DFT results

At the r2SCAN-D4//ωB97X-D3(BJ) level, the gas-phase electron-impact dissociative ionization e + ZrCl3(NCO) → ZrCl2(NCO)⁺ + Cl + 2e (remark: not checked against measurements) shows a reaction threshold energy from thermochemistry at 0 K of 12.53 eV.

At the CCSD(T)//ωB97X-D3(BJ) level, the gas-phase dissociative ionization e⁻ + WFCl3 → WCl3 + F⁺ + 2 e⁻ (remark: not checked against measurements) shows a reaction threshold energy from thermochemistry at 0 K of 22.33 eV.

At the ωB97M-V//ωB97X-D3(BJ) level, the gas-phase dissociative ionization e⁻ + SnH2Me2 → SnH2Me⁺ + CH3 + 2 e⁻ (remark: not checked against measurements) shows a reaction threshold energy from thermochemistry at 0 K of 10.02 eV.

According to r2SCAN-D4//ωB97X-D3(BJ), the gas-phase dissociative ionization e⁻ + SnMe3(OiPr) → SnMe3⁺ + OiPr + 2 e⁻ (remark: not checked against measurements) has a reaction threshold energy from thermochemistry at 0 K of 9.74 eV.

According to B2GP-PLYP-D3(BJ)//ωB97X-D3(BJ), the gas-phase dissociative electron attachment e⁻ + ScEtCl2 → ScEtCl + Cl⁻ (remark: not checked against measurements) has a reaction threshold energy from thermochemistry at 0 K of 1.95 eV.

According to ωB97M-V//ωB97X-D3(BJ), H atom elimination from Si3H8 upon gas-phase electron capture to leave the SiH(SiH3)2⁻ anion (remark: not checked against measurements) has a reaction threshold energy from thermochemistry at 0 K of 1.45 eV.

At the r2SCAN-D4//ωB97X-D3(BJ) level, the gas-phase dissociative ionization e⁻ + RuCpMe(CO) → RuCp(CO) + CH3⁺ + 2 e⁻ (remark: not checked against measurements) shows a reaction threshold energy from thermochemistry at 0 K of 12.55 eV.

According to PBE0-D3(BJ)//ωB97X-D3(BJ), the gas-phase dissociative electron attachment e⁻ + TiCl3(NHtBu) → TiCl3 + NHtBu⁻ (remark: not checked against measurements) has a reaction threshold energy from thermochemistry at 0 K of 2.64 eV.

According to ωB97M-V//ωB97X-D3(BJ), the gas-phase electron-impact dissociative ionization SnH3Br + e⁻ → H⁺ + SnH2Br + 2e⁻ (remark: not checked against measurements) has a reaction threshold energy from thermochemistry at 0 K of 16.57 eV.

At the ωB97M-V//ωB97X-D3(BJ) level, the gas-phase dissociative electron attachment e⁻ + SnPhCl3 → SnCl3⁻ + Ph (remark: not checked against measurements) shows a reaction threshold energy from thermochemistry at 0 K of -0.80 eV.

According to ωB97M-V//ωB97X-D3(BJ), the gas-phase dissociative electron attachment e⁻ + SiH(NH2)3 → SiH(NH2)2⁻ + NH2 (remark: not checked against measurements) has a reaction threshold energy from thermochemistry at 0 K of 3.92 eV.

According to CCSD(T)//ωB97X-D3(BJ), the gas-phase electron-impact dissociative ionization CH2FCHF + e⁻ → F⁺ + C2H3F + 2e⁻ (parent molecule: 1,2-difluoroethyl radical) (remark: not checked against measurements) has a reaction threshold energy from thermochemistry at 0 K of 19.21 eV.

At the ωB97M-V//ωB97X-D3(BJ) level, the gas-phase electron-impact dissociative ionization PHBr2 + e⁻ → Br⁺ + PHBr + 2e⁻ (remark: not checked against measurements) shows a reaction threshold energy from thermochemistry at 0 K of 14.35 eV.

At the PBE0-D3(BJ)//ωB97X-D3(BJ) level, ion-pair production in the gas phase (e + CFCl2Br → CFClBr⁺ + Cl⁻ + e) (remark: not checked against measurements) shows a reaction threshold energy from thermochemistry at 0 K of 7.69 eV.

At the ωB97M-V//ωB97X-D3(BJ) level, the gas-phase dissociative electron attachment e⁻ + GeCl3(OEt) → GeCl2(OEt) + Cl⁻ (remark: not checked against measurements) shows a reaction threshold energy from thermochemistry at 0 K of 0.29 eV.

At the PBE0-D3(BJ)//ωB97X-D3(BJ) level, the gas-phase dissociative electron attachment e⁻ + Ir(acac)(CO)2 → Ir(CO)2 + acac⁻ (acac: acetylacetonato) (remark: not checked against measurements) shows a reaction threshold energy from thermochemistry at 0 K of 1.83 eV.

At the PBE0-D3(BJ)//ωB97X-D3(BJ) level, the gas-phase dissociative ionization e⁻ + Fe(CO)4(NCMe) → Fe(CO)3(NCMe)⁺ + CO + 2 e⁻ (NCMe: acetonitrile) (remark: not checked against measurements; the double hybrid and the other functionals disagree; a ground state's spin is unsure) shows a reaction threshold energy from thermochemistry at 0 K of 7.40 eV.

At the CCSD(T)//ωB97X-D3(BJ) level, ion-pair production in the gas phase (e + RuHF3 → RuHF2⁺ + F⁻ + e) (remark: not checked against measurements; a ground state's spin is unsure) shows a reaction threshold energy from thermochemistry at 0 K of 10.42 eV.

At the CCSD(T)//ωB97X-D3(BJ) level, Mo(allyl)(g) + e⁻ → Mo(g) + allyl⁻(g) (remark: not checked against measurements) shows a reaction threshold energy from thermochemistry at 0 K of 1.35 eV.

According to B2GP-PLYP-D3(BJ)//ωB97X-D3(BJ), dissociative electron ionisation of an isolated WCl5(C2H4) molecule into WCl5⁺, neutral C2H4 and 2 outgoing electrons (remark: not checked against measurements) has a reaction threshold energy from thermochemistry at 0 K of 8.81 eV.

At the PBE0-D3(BJ)//ωB97X-D3(BJ) level, the gas-phase electron-impact dissociative ionization e + SiFCl2I → SiCl2I⁺ + F + 2e (remark: not checked against measurements) shows a reaction threshold energy from thermochemistry at 0 K of 13.86 eV.

At the ωB97M-V//ωB97X-D3(BJ) level, the gas-phase dissociative electron attachment e⁻ + AlMe2(O2CH) → AlMe(O2CH) + CH3⁻ (remark: not checked against measurements) shows a reaction threshold energy from thermochemistry at 0 K of 3.77 eV.

At the r2SCAN-D4//ωB97X-D3(BJ) level, ion-pair production in the gas phase (e + MoCl(NH2) → Mo(NH2)⁺ + Cl⁻ + e) (remark: not checked against measurements) shows a reaction threshold energy from thermochemistry at 0 K of 7.67 eV.

According to r2SCAN-D4//ωB97X-D3(BJ), the gas-phase dissociative electron attachment e⁻ + GeHEt → GeH + C2H5⁻ (remark: not checked against measurements) has a reaction threshold energy from thermochemistry at 0 K of 2.76 eV.